Simulation summary

At the rev-vdW-DF2//r2SCAN+rVV10 level, the reaction O-BCl2* + N2H4 → O-BCl(NHNH2)* + HCl (co-reactant's ligand exchange; following O-H* + BCl3 → O-BCl2* + HCl; the grafted B is bonded to one O of the surface) on α-cristobalite SiO2(101) with a single-silanol density of 4.9 nm⁻² (1.63 nm² supercell) (remark: not checked against measurements) shows a ΔE_ads of the pre-reaction complex (negative when bound) of -1.67 eV, a reaction energy after byproduct desorption, relative to the separated reactants of -0.32 eV and an energy of the separated products relative to the separated reactants for the best site identified of -0.76 eV. According to HSE06-D3(BJ)//r2SCAN+rVV10 with a ωB97M-V cluster correction, the reaction GeCl2(g) + H* → GeHCl2* (insertion in a surface bond) at a surface Ge atom on H-covered Ge(111) (1.25 nm² surface cell) (remark: not checked against measurements) has an adsorption energy of the reactant before it reacts (negative values mean binding) of -0.49 eV and a reaction energy from separated reactants to product of -1.11 eV. According to ωB97M-V//r2SCAN+rVV10, the ligand transfer F* + AlCl2(CH3) → Cl* + AlFCl(CH3), which hands Cl to a top Si atom (originally bonded to 3 N and 1 F) on β-Si3N4(0001) with 6.0 F and 6.0 NH per nm² (1.50 nm² cell) (remark: not checked against measurements) has a ΔE_ads before reaction (negative if bound) of -0.95 eV, a reaction energy ΔE = E(separated products) − E(separated reactants) of 0.37 eV, a reaction energy from the separated reactants to the adsorbed products, before desorption of -0.62 eV and an E_des of the gaseous product of 0.98 eV. According to r2SCAN+rVV10, the etch step H2O2(g) → H2O (near the surface, with no covalent bond to it) + O (on the site's neighbour Si and a further Si), with the surface's Si-Si parted (the first reaction of H2O2 near the C-Si back bond of (*Si)2(*SiH)CH; C in place of the reacting Si atom) on Si(100)-(2×1), with one H on each dimer atom (1.18 nm² cell) (remark: not checked against measurements) has a ΔE_ads prior to reaction (< 0 when bound) of -0.40 eV and a product energy relative to the separated reactants of -5.64 eV.